First-principles data

Crystal & Space group & System & Theory & Remark & Result & observed \\
\hline
B2 MnPd & Pm-3m & +1.2% biaxial strain in the (001) plane & PBEsol+SOC & not the ground state & density of states within about 0.2 eV of the Fermi level 0.513 states/eV per atom; largest spin moment on one atom 3.873 μB; largest orbital moment on one atom, in size 0.027 μB & unstrained MnPd (CuAuI type, P4/mmm): ordered moment = 4.4 μB (for Mn, 298 K, neutron diffraction) \\
NiSn2 & I4/mcm & - & MACE-MPA-0 (machine-learned potential) & - & bulk modulus 91 GPa & - \\